Simulation summary

Ti3Cu2 in I4/mmm, #139 by LDA => atomic volume 13.8 Å3/atom
Zr3C2Si in P6_3/mmc, #194 by PET-MAD-S 1.6 (machine-learned potential) => atomic volume 15.3 Å3/atom
NbAg3 in P4/nmm by LDA => atomic volume 16.6 Å3/atom
SrCaO2 in P4/mmm, 1 + 1 superlattice by rigid-ion Morse (force field) => atomic volume 15.3 Å3/atom